DFT results

At the r²SCAN level, InAl2N3 (Cc) shows a net magnetic moment μ of 0.00 μB per atom. At the r²SCAN+rVV10 level, NaWS<sub>4</sub> (P1, No. 1) shows a mass per unit volume of 4.37 g/cm^3 and a cohesive energy E<sub>c</sub> of 4.41 eV/atom. At the r²SCAN level, CoPt<sub>5</sub>P (P4/mmm, No. 123) shows a maximum magnetic moment on an individual atom of 2.43 Bohr magnetons, a saturation magnetic polarisation J<sub>s</sub> of 0.00 T, an unsigned degree of spin polarisation at E<sub>F</sub> of 0.00 % and an energy by which FM order is favored over the best competing order of -20 meV per magnetic atom. At the HSE level, Sn<sub>2</sub>SeS (Cm, No. 8) shows a computed min. direct gap of 1.10 eV and a computed band gap in the presence of spin-orbit coupling of 0.92 eV. At the r²SCAN level, Sc<sub>15</sub>As<sub>8</sub> (P-4m2, No. 115) shows a V/N of 20.2 A^3/atom. According to r²SCAN, bismuth sesquioxide (P4<sub>2</sub>/nmc, No. 137) has a mass per unit volume of 9.06 g/cm^3 and a cohesive energy E<sub>c</sub> of 3.86 eV/atom. In experiments on Bi2O3 (P21/c), the cohesive energy is 3.61 eV per atom (heats of formation). In experiments on Bi2O3 (α (bismite), P21/c), the density is 9.371 g/cm³ (298 K, X-ray density). At the HSE level, Ba<sub>2</sub>CdSeO<sub>6</sub> (Fm-3m, No. 225) shows a computed E<sub>gap</sub> of 1.80 eV. At the GGA-PBEsol level, YHf<sub>2</sub>Ta<sub>6</sub>N<sub>10</sub> (Pm, No. 6) shows a computed E<sub>gap</sub> of 0.00 eV.